Calculated properties

formula & space group & case & method & remark & result \\
\hline
In3 Pd12 Sb1 & P4/mmm & - & HISS & - & DOS within ~0.4 eV of E$_{F}$ 0.322 states/eV per atom \\
Al1 Ir2 W1 (110) & P4/mmm & film thickness 10.0 Å & SCAN+rVV10 & - & vacuum work function 5.0 eV \\
SrMnRhGe2 & - & (100) film, about 8 Å thick, with Ti for the outermost Mn & DFT-PBEsol & - & net magnetization 0.4 μB/atom \\
Au4 Pd1 Sc1 & - & (010) thin film, with a thickness of about 9 Å, orientation given in the ordered crystal's own axes & DFT-PBEsol & - & DOS within ~0.2 eV of E$_{F}$ 0.506 states/eV per atom \\
Ca1 Cu2 Zn2 & I4/mmm & point defect $\mathrm{Vac_{Zn}}^{0}$ (5-fold site), 30 atoms/cell & r²SCAN+D3(BJ) & - & DOS within ~0.4 eV of E$_{F}$ 0.409 states/eV per atom \\
ordered InAs$_{0.25}$Sb$_{0.75}$ & Pmm2 & point defect $\mathrm{Vac_{As}}^{0}$, relative to the pure elements, supercell of 32 atoms & SevenNet-0 (machine-learned potential) & doubtful & formation energy 1.4 eV \\
N1 Zr4 & Pm-3m & point defect $\mathrm{O_{N}}$, 1 of 8 replaced & r²SCAN+rVV10 & - & energy of substitution -2.2 eV \\
As2 Ga4 N1 Sb1 & I-42m & - & r²SCAN+D3(BJ)-ATM & - & E$_{f}$ -0.3 eV per atom \\
MgVGaO4 & Imma & Ni substituting for V, 1 in 4 & optPBE-vdW & - & DOS within ~0.4 eV of E$_{F}$ 0.308 states/eV per atom; spin polarization near E$_{F}$ 92.70 %; net spin magnetisation per cell 7 μ_B; largest local magnetic moment (spin contribution) 1.643 μ_B \\
Sc6Sn2N & Fm-3m & (111) surface, 5.1 Å film & DFT-PBEsol & - & DOS within ~0.2 eV of E$_{F}$ 1.407 states/eV per atom \\
Sn2Ge3SeTe4 & R3m & (11-20) surface, 4.3 Å film & DFT (r2SCAN) & - & calculated smallest direct gap 1.091 eV \\
Ba4 In2 O1 & P2$_{1}$/m & point defect $\mathrm{Vac_{O}}^{0}$, relative to the pure elements, supercell of 28 atoms & MACE-MPA-0 (machine-learned potential) & - & formation energy 5.5 eV \\